Computed values

crystal & symmetry & system & functional & remark & result \\
\hline
monoclinic HfO2 & P21/c & Mg on Hf's site, charge -2, no free-carrier scattering, 1e20 defects/cm³ & HSE06 (partly with r2SCAN force constants) + T-matrix and Boltzmann transport & the same calculation in r2SCAN missed its lab check on dopants that give free carriers; the defect's scattering is probably a little low; the host's anharmonic force constants fit less well than usual & mean phonon-defect scattering rate (1.5 THz) 5.1 ns⁻¹; mean phonon-defect scattering rate (2 THz) 18 ns⁻¹; mean phonon-defect scattering rate (3 THz) 47 ns⁻¹; mean phonon-defect scattering rate (4 THz) 64 ns⁻¹; mean phonon-defect scattering rate (6 THz) 75 ns⁻¹; mean phonon-defect scattering rate (8 THz) 94 ns⁻¹ \\
rhombohedral GaInO$_4$Zn & R3m, No. 160 & Fe at the Zn position, ordered approximant, q = +1 defect with 5 unpaired e⁻, 1E20 defects/cc, free-carrier scattering not included & PBEsol (partly with r2SCAN force constants) + T-matrix and Boltzmann transport & the same calculation in r2SCAN missed its lab check on dopants that give free carriers; the defect's scattering is probably a little low; leaves out scattering by the defect's spin or reorientation; the real, disordered material conducts heat much less well & mean phonon-defect scattering rate (0.5 THz) 0.0034 ns⁻¹; mean phonon-defect scattering rate (1 THz) 0.050 ns⁻¹; mean phonon-defect scattering rate (1.5 THz) 0.31 ns⁻¹; mean phonon-defect scattering rate (2 THz) 1.7 ns⁻¹; mean phonon-defect scattering rate (3 THz) 13 ns⁻¹; mean phonon-defect scattering rate (4 THz) 18 ns⁻¹ \\
MgO & Fm-3m & Fe on Mg's site, charge +1, 5 unpaired electrons, no free-carrier scattering, 1e20 defects/cm³ & PBEsol (partly with r2SCAN force constants) + T-matrix and Boltzmann transport & the same calculation in r2SCAN missed its lab check on dopants that give free carriers; the defect's scattering is probably a little low; leaves out scattering by the defect's spin or reorientation & mean phonon-defect scattering rate (2 THz) 0.20 ns⁻¹; mean phonon-defect scattering rate (3 THz) 1.3 ns⁻¹; mean phonon-defect scattering rate (4 THz) 8.2 ns⁻¹; mean phonon-defect scattering rate (6 THz) 160 ns⁻¹; mean phonon-defect scattering rate (8 THz) 43 ns⁻¹; mean phonon-defect scattering rate (12 THz) 84 ns⁻¹ \\
4H-SiC & P63mc & Co on C's site, 4H polytype, quasi-cubic (k) C site, charge -1, Co relaxed off the site, like an interstitial beside a vacancy, no free-carrier scattering, 1e20 defects/cm³ & r2SCAN + T-matrix and Boltzmann transport & this method missed its lab check on dopants that give free carriers; the defect's scattering is probably a little low & mean phonon-defect scattering rate (2 THz) 0.96 ns⁻¹; mean phonon-defect scattering rate (3 THz) 6.9 ns⁻¹; mean phonon-defect scattering rate (4 THz) 41 ns⁻¹; mean phonon-defect scattering rate (6 THz) 300 ns⁻¹; mean phonon-defect scattering rate (8 THz) 170 ns⁻¹; mean phonon-defect scattering rate (12 THz) 180 ns⁻¹ \\
bromellite (BeO) & - & interstitial H atom, q = -1, defect density 1×10²⁰ cm⁻³, without phonon-carrier scattering & r2SCAN + T-matrix and Boltzmann transport & this method missed its lab check on dopants that give free carriers; the defect's scattering is probably a little low & mean phonon-defect scattering rate (3 THz) 0.67 ns⁻¹; mean phonon-defect scattering rate (4 THz) 2.1 ns⁻¹; mean phonon-defect scattering rate (6 THz) 11 ns⁻¹; mean phonon-defect scattering rate (8 THz) 55 ns⁻¹; mean phonon-defect scattering rate (12 THz) 120 ns⁻¹; mean phonon-defect scattering rate (16 THz) 130 ns⁻¹ \\
zinc-blende InP & F-43m & Ta on In's site, neutral, 2 unpaired electrons, 1e20 defects/cm³ & PBEsol (partly with r2SCAN force constants) + T-matrix and Boltzmann transport & the same calculation in r2SCAN missed its lab check; leaves out scattering by the defect's spin or reorientation; from a small supercell, whose images affect the defect strongly & mean phonon-defect scattering rate (0.5 THz) 0.040 ns⁻¹; mean phonon-defect scattering rate (1 THz) 0.96 ns⁻¹; mean phonon-defect scattering rate (1.5 THz) 14 ns⁻¹; mean phonon-defect scattering rate (2 THz) 27 ns⁻¹; mean phonon-defect scattering rate (3 THz) 3.5 ns⁻¹ \\
monoclinic Ga$_2$O$_3$ & - & interstitial F atom, q = -1, defect density 1×10²⁰ cm⁻³, without phonon-carrier scattering & PBEsol (partly with r2SCAN force constants) + T-matrix and Boltzmann transport & the same calculation in r2SCAN missed its lab check on dopants that give free carriers; the defect's scattering is probably a little low; the longest shear waves are probably too slow & mean phonon-defect scattering rate (1 THz) 0.30 ns⁻¹ \\
AlAs & - & Co at the Al position, charge state -1, 3 unpaired electrons, free-carrier scattering neglected, defect concentration 1 × 10²⁰ cm⁻³ & HSE06 (partly with r2SCAN force constants) + T-matrix and Boltzmann transport & the same calculation in r2SCAN missed its lab check on dopants that give free carriers; the defect's scattering is probably a little low; leaves out scattering by the defect's spin or reorientation & mean phonon-defect scattering rate (0.5 THz) 0.0092 ns⁻¹; mean phonon-defect scattering rate (1 THz) 0.17 ns⁻¹; mean phonon-defect scattering rate (1.5 THz) 1.2 ns⁻¹; mean phonon-defect scattering rate (2 THz) 7.0 ns⁻¹; mean phonon-defect scattering rate (3 THz) 37 ns⁻¹; mean phonon-defect scattering rate (4 THz) 26 ns⁻¹ \\
zinc-blende GeSi & F-43m & Pd on Ge's site, ordered model, neutral, 1e20 defects/cm³ & PBEsol (partly with r2SCAN force constants) + T-matrix and Boltzmann transport & the same calculation in r2SCAN missed its lab check; rough, as its electronic state depends on the k-points; the real, disordered material conducts heat much less well; the force constants are rough & mean phonon-defect scattering rate (0.5 THz) 1.0 ns⁻¹; mean phonon-defect scattering rate (1 THz) 170 ns⁻¹; mean phonon-defect scattering rate (1.5 THz) 71 ns⁻¹; mean phonon-defect scattering rate (2 THz) 98 ns⁻¹; mean phonon-defect scattering rate (3 THz) 94 ns⁻¹; mean phonon-defect scattering rate (4 THz) 72 ns⁻¹ \\
c-BN & - & Zn at the B position, q = -1, defect density 1×10²⁰ cm⁻³, without phonon-carrier scattering & PBEsol (partly with r2SCAN force constants) + T-matrix and Boltzmann transport & the same calculation in r2SCAN missed its lab check on dopants that give free carriers; the defect's scattering is probably a little low & mean phonon-defect scattering rate (3 THz) 0.76 ns⁻¹; mean phonon-defect scattering rate (4 THz) 3.8 ns⁻¹; mean phonon-defect scattering rate (6 THz) 190 ns⁻¹; mean phonon-defect scattering rate (8 THz) 220 ns⁻¹; mean phonon-defect scattering rate (12 THz) 65 ns⁻¹; mean phonon-defect scattering rate (16 THz) 97 ns⁻¹ \\
cubic diamond (C) & - & Mo substitutional, neutral defect with 2 unpaired electrons, concentration 1 × 10²⁰ cm⁻³ & PBEsol (partly with r2SCAN force constants) + T-matrix and Boltzmann transport & the same calculation in r2SCAN missed its lab check; leaves out scattering by the defect's spin or reorientation; from a small supercell, whose images affect the defect strongly & mean phonon-defect scattering rate (4 THz) 23 ns⁻¹; mean phonon-defect scattering rate (6 THz) 140 ns⁻¹; mean phonon-defect scattering rate (8 THz) 40 ns⁻¹; mean phonon-defect scattering rate (12 THz) 73 ns⁻¹; mean phonon-defect scattering rate (16 THz) 170 ns⁻¹; mean phonon-defect scattering rate (24 THz) 120 ns⁻¹ \\
zinc-blende BP & F-43m & C on P's site, charge -1, no free-carrier scattering, 1e20 defects/cm³ & r2SCAN + T-matrix and Boltzmann transport & this method missed its lab check on dopants that give free carriers & mean phonon-defect scattering rate (1.5 THz) 0.013 ns⁻¹; mean phonon-defect scattering rate (2 THz) 0.040 ns⁻¹; mean phonon-defect scattering rate (3 THz) 0.19 ns⁻¹; mean phonon-defect scattering rate (4 THz) 0.60 ns⁻¹; mean phonon-defect scattering rate (6 THz) 3.6 ns⁻¹; mean phonon-defect scattering rate (8 THz) 21 ns⁻¹ \\
Si & - & Ca substitutional, charge state +1, 1 unpaired electron, off-center Ca, free-carrier scattering neglected, defect concentration 1×10²⁰ cm⁻³ & r2SCAN + T-matrix and Boltzmann transport & this method missed its lab check on dopants that give free carriers; leaves out scattering by the defect's spin or reorientation; rough, as its spin state depends on the k-points; rough, as an atom is too loosely held to be harmonic; its structure depends on the supercell's size & mean phonon-defect scattering rate (1 THz) 41 ns⁻¹; mean phonon-defect scattering rate (1.5 THz) 60 ns⁻¹; mean phonon-defect scattering rate (2 THz) 22 ns⁻¹; mean phonon-defect scattering rate (3 THz) 94 ns⁻¹; mean phonon-defect scattering rate (4 THz) 190 ns⁻¹; mean phonon-defect scattering rate (6 THz) 180 ns⁻¹ \\
AsGa & - & Ti at the Ga position, q = +1, defect density 1×10²⁰ cm⁻³, without phonon-carrier scattering & HSE06 (partly with r2SCAN force constants) + T-matrix and Boltzmann transport & the same calculation in r2SCAN missed its lab check on dopants that give free carriers; the defect's scattering is probably a little low; from a small supercell, whose images affect the defect strongly & mean phonon-defect scattering rate (0.5 THz) 0.053 ns⁻¹; mean phonon-defect scattering rate (1 THz) 1.1 ns⁻¹; mean phonon-defect scattering rate (1.5 THz) 8.1 ns⁻¹; mean phonon-defect scattering rate (2 THz) 37 ns⁻¹; mean phonon-defect scattering rate (3 THz) 39 ns⁻¹; mean phonon-defect scattering rate (4 THz) 4.9 ns⁻¹ \\
zinc-blende AlP & F$\bar{4}$3m, No. 216 & N at the P position, electrically neutral, 1x10^20 defects/cc & HSE06 (partly with r2SCAN force constants) + T-matrix and Boltzmann transport & the same calculation in r2SCAN missed its lab check & mean phonon-defect scattering rate (1 THz) 0.024 ns⁻¹; mean phonon-defect scattering rate (1.5 THz) 0.17 ns⁻¹; mean phonon-defect scattering rate (2 THz) 0.79 ns⁻¹; mean phonon-defect scattering rate (3 THz) 7.3 ns⁻¹; mean phonon-defect scattering rate (4 THz) 34 ns⁻¹; mean phonon-defect scattering rate (6 THz) 130 ns⁻¹ \\
AlN & - & interstitial O atom, 1 × 10²⁰ cm⁻³ defects in the +1 charge state, 1 unpaired electron each, excluding scattering by free carriers & r2SCAN + T-matrix and Boltzmann transport & this method missed its lab check on dopants that give free carriers; the defect's scattering is probably a little low; leaves out scattering by the defect's spin or reorientation & mean phonon-defect scattering rate (2 THz) 0.34 ns⁻¹; mean phonon-defect scattering rate (3 THz) 2.2 ns⁻¹; mean phonon-defect scattering rate (4 THz) 11 ns⁻¹; mean phonon-defect scattering rate (6 THz) 180 ns⁻¹; mean phonon-defect scattering rate (8 THz) 120 ns⁻¹; mean phonon-defect scattering rate (12 THz) 66 ns⁻¹ \\
wurtzite GaN & P63mc & interstitial Ni, charge +2, 2 unpaired electrons, no free-carrier scattering, 1e20 defects/cm³ & HSE06 (partly with r2SCAN force constants) + T-matrix and Boltzmann transport & the same calculation in r2SCAN missed its lab check on dopants that give free carriers; the defect's scattering is probably a little low; leaves out scattering by the defect's spin or reorientation & mean phonon-defect scattering rate (1 THz) 0.059 ns⁻¹; mean phonon-defect scattering rate (1.5 THz) 0.35 ns⁻¹; mean phonon-defect scattering rate (2 THz) 1.3 ns⁻¹; mean phonon-defect scattering rate (3 THz) 14 ns⁻¹; mean phonon-defect scattering rate (4 THz) 130 ns⁻¹; mean phonon-defect scattering rate (6 THz) 94 ns⁻¹ \\
zinc-blende AsB & - & Sn at the B position, q = +1, defect density 1×10²⁰ cm⁻³, without phonon-carrier scattering & HSE06 (partly with r2SCAN force constants) + T-matrix and Boltzmann transport & the same calculation in r2SCAN missed its lab check on dopants that give free carriers; from a small supercell, whose images affect the defect strongly & mean phonon-defect scattering rate (1.5 THz) 0.86 ns⁻¹; mean phonon-defect scattering rate (2 THz) 4.6 ns⁻¹; mean phonon-defect scattering rate (3 THz) 290 ns⁻¹; mean phonon-defect scattering rate (4 THz) 67 ns⁻¹; mean phonon-defect scattering rate (6 THz) 66 ns⁻¹; mean phonon-defect scattering rate (8 THz) 43 ns⁻¹ \\
argutite (GeO$_2$) & - & C at the O position, electrically neutral, 1x10^20 defects/cc & HSE06 (partly with r2SCAN force constants) + T-matrix and Boltzmann transport & the same calculation in r2SCAN missed its lab check; the change in the bonds probably reaches beyond the atoms calculated & mean phonon-defect scattering rate (1.5 THz) 0.27 ns⁻¹; mean phonon-defect scattering rate (2 THz) 0.90 ns⁻¹; mean phonon-defect scattering rate (3 THz) 6.6 ns⁻¹; mean phonon-defect scattering rate (4 THz) 41 ns⁻¹; mean phonon-defect scattering rate (6 THz) 48 ns⁻¹; mean phonon-defect scattering rate (8 THz) 28 ns⁻¹ \\
wurtzite ZnO & P63mc & interstitial H, charge +1, no free-carrier scattering, 1e20 defects/cm³ & HSE06 (partly with r2SCAN force constants) + T-matrix and Boltzmann transport & the same calculation in r2SCAN missed its lab check on dopants that give free carriers; the defect's scattering is probably a little low; rough, as an atom is too loosely held to be harmonic & mean phonon-defect scattering rate (1.5 THz) 61 ns⁻¹; mean phonon-defect scattering rate (2 THz) 120 ns⁻¹; mean phonon-defect scattering rate (3 THz) 59 ns⁻¹; mean phonon-defect scattering rate (4 THz) 57 ns⁻¹ \\
alpha-Al$_2$O$_3$ & R$\bar{3}$c, No. 167 & interstitial H atom, q = +1, defect density 1×10²⁰ cm⁻³, without phonon-carrier scattering & r2SCAN + T-matrix and Boltzmann transport & this method missed its lab check on dopants that give free carriers; the defect's scattering is probably a little low & mean phonon-defect scattering rate (2 THz) 0.16 ns⁻¹; mean phonon-defect scattering rate (3 THz) 0.92 ns⁻¹; mean phonon-defect scattering rate (4 THz) 3.6 ns⁻¹; mean phonon-defect scattering rate (6 THz) 39 ns⁻¹; mean phonon-defect scattering rate (8 THz) 60 ns⁻¹; mean phonon-defect scattering rate (12 THz) 90 ns⁻¹ \\
AsIn & - & Zn at the In position, q = -1, defect density 1×10²⁰ cm⁻³, without phonon-carrier scattering & r2SCAN + T-matrix and Boltzmann transport & this method missed its lab check on dopants that give free carriers; the defect's scattering is probably a little low; the change in the bonds probably reaches beyond the atoms calculated; the host's gap nearly or wholly closes in this functional & mean phonon-defect scattering rate (0.5 THz) 0.021 ns⁻¹; mean phonon-defect scattering rate (1 THz) 0.63 ns⁻¹; mean phonon-defect scattering rate (1.5 THz) 11 ns⁻¹; mean phonon-defect scattering rate (2 THz) 22 ns⁻¹ \\
rutile SnO2 & P42/mnm & Y on Sn's site, charge -1, no free-carrier scattering, 1e20 defects/cm³ & r2SCAN + T-matrix and Boltzmann transport & this method missed its lab check on dopants that give free carriers; the defect's scattering is probably a little low & mean phonon-defect scattering rate (1.5 THz) 0.51 ns⁻¹; mean phonon-defect scattering rate (2 THz) 3.8 ns⁻¹; mean phonon-defect scattering rate (3 THz) 39 ns⁻¹; mean phonon-defect scattering rate (4 THz) 31 ns⁻¹; mean phonon-defect scattering rate (6 THz) 51 ns⁻¹; mean phonon-defect scattering rate (8 THz) 55 ns⁻¹ \\
beta-N$_4$Si$_3$ & P6$_3$/m, No. 176 & La at the Si position, 1×10²⁰ cm⁻³ defects in the -1 charge state, La displaced on relaxation into an interstitial–vacancy-like pair, without phonon–carrier scattering & PBEsol (partly with r2SCAN force constants) + T-matrix and Boltzmann transport & the same calculation in r2SCAN missed its lab check on dopants that give free carriers; the defect's scattering is probably a little low; this method makes the pure crystal's conductivity far too high & mean phonon-defect scattering rate (2 THz) 30 ns⁻¹; mean phonon-defect scattering rate (3 THz) 140 ns⁻¹; mean phonon-defect scattering rate (4 THz) 62 ns⁻¹; mean phonon-defect scattering rate (6 THz) 200 ns⁻¹; mean phonon-defect scattering rate (8 THz) 250 ns⁻¹; mean phonon-defect scattering rate (12 THz) 200 ns⁻¹ \\
AlSb & - & As at the Sb position, electrically neutral, 1x10^20 defects/cc & PBEsol (partly with r2SCAN force constants) + T-matrix and Boltzmann transport & the same calculation in r2SCAN missed its lab check & mean phonon-defect scattering rate (0.5 THz) 0.016 ns⁻¹; mean phonon-defect scattering rate (1 THz) 0.37 ns⁻¹; mean phonon-defect scattering rate (1.5 THz) 5.9 ns⁻¹; mean phonon-defect scattering rate (2 THz) 34 ns⁻¹; mean phonon-defect scattering rate (3 THz) 62 ns⁻¹ \\